Computed values

A (110) slab of Mg-Sc-Rh-Zn compound MgScRhZn in F-43m (9.0 Å film) was studied in BEEF-vdW (remark: doubtful: it includes the strain energy of another functional's geometry), where its γ_surf equals 1.2 J/m².
Within BEEF-vdW, a (001) slab of Au-Ag-Zn compound Au₅Ag₆Zn in Immm (12.0 Å film) (remark: doubtful: it includes the strain energy of another functional's geometry) is found to have a γ_surf of 0.8 J/m².
Within r2SCAN+rVV10, a (100) slab of Mn-Fe-Co compound MnFe₃Co₂ in Cmmm (7.9 Å film) (remark: doubtful: it includes the strain energy of another functional's geometry) is found to have a γ_surf of 2.8 J/m².
In₃Ga₂As₂Sb₃(11-20) surface in R3m (6.6 Å film) was studied in HISS (remark: doubtful: it includes the strain energy of another functional's geometry), where its γ_surf equals 0.6 J/m².